DFT results

## hydrogen-terminated silicon (110) with one Si-H bond per top-layer atom, etch step (*Si)SiF3 + HCl(g) → *SiH + SiClF3(g) (HCl breaking the last Si-Si back bond; once the site has reacted with 2 HF), simulation cell of 1.25 nm²
HSE06-D3(BJ)//r2SCAN+rVV10 results
remark: its k-points omit Γ, so the gap may be too wide; may include the relief of strain in an etched pit
calculated post-step slab gap (thin slab, incl. surface states, free of gaseous products): 2.55 eV
highest occupied eigenvalue of the reacted slab, referenced to the vacuum level, with no gas-phase products present: -5.59 eV
lowest unoccupied energy level of the slab relative to vacuum after the reaction step and removal of any gaseous product: -3.03 eV

## OH-terminated α-cristobalite SiO₂(101) with 4.9 OH nm⁻² as single silanols, reaction O-H* + GeCl4 + NMe3 → O-GeCl3* + NMe3·HCl (first ligand exchange), in-plane supercell area of 1.63 nm²
HSE06-D3(BJ)//r2SCAN+rVV10 results
calculated HOMO–LUMO gap of the thin slab before reaction (including surface states): 7.75 eV
E_HOMO (slab, vs. vacuum, before reaction): -9.19 eV
lowest unoccupied energy level of the starting slab with respect to vacuum: -1.44 eV
calculated gap between the highest occupied and lowest unoccupied levels of the reacted thin slab (surface states included, any gaseous product removed): 6.29 eV
E_HOMO (slab, vs. vacuum, after reaction, any gas product removed): -8.94 eV
slab LUMO energy relative to vacuum after the reaction step (any gaseous product removed): -2.65 eV

## amorphous Si₃N₄ surface terminated with 4.3 NH₂ and 4.3 NH per nm², etch step (*N)SiF3 + H2O(g) → *NH + SiF3(OH)(g) (H2O breaking the last Si-N back bond; once the site has reacted with 2 HF), reaction site: Si, initial bonds to F: 1.57, 1.58 and 1.59 Å, to N: 1.68 Å, bond broken: 1.68 Å, cell area: 1.16 nm²
HSE06-D3(BJ)//r2SCAN+rVV10 results
remark: one patch of a glass that a learned potential made; one site of one small amorphous model; the reference surface relaxed to a lower form; the surface is metastable, as it has a lower form
calculated HOMO–LUMO gap of the thin slab before the step, including surface states: 4.86 eV
HOMO level of the slab before the etch step (E_vac = 0): -5.76 eV
pre-reaction lowest unoccupied energy level of the slab with respect to vacuum: -0.90 eV